Calculated properties

Formula, Space group, Theory, Remark, Magnetization M [μB/atom]
monoclinic In3TiSe3S2, #6, r²SCAN+rVV10, the magnetic order is undecided, 0.1
triclinic NaSrSbSe3, #1, r²SCAN+rVV10, -, 0.0
hexagonal AgBiS2, #186, r²SCAN, -, 0.0
Ho3CuGeS7, P63, r²SCAN, 4f moments left out, 0.0
monoclinic CaPbBi2Mn4Al2O16, #6, r²SCAN+rVV10, -, 0.0
Er4BiSb3, Pm-3m, r²SCAN, 4f moments left out, 0.0
trigonal BiAl2O3F3, #157, r²SCAN+rVV10, -, 0.0
orthorhombic BaNb2O4, #57, r²SCAN, -, 0.0